Calculated properties

At the LAK on r2SCAN geometries level, an O atom (bonded to 3 In and 1 Ga; to 3 In without the defect; 3.89 Å from the defect) at an O vacancy (charge 0; the missing O was bonded to 1 In, 1 Ga and 2 Zn; nearest metals In at 1.9 Å, Zn at 2.0 Å, Zn at 2.2 Å, Ga at 2.3 Å and Zn at 3.6 Å) in low-density a-InGaZnO$_{4}$ (ρ = 5.53 g/cm³) (remark: such values missed their lab check; a learned potential made the glass) shows a quadrupole coupling C_Q of ¹⁷O of 3.11 MHz.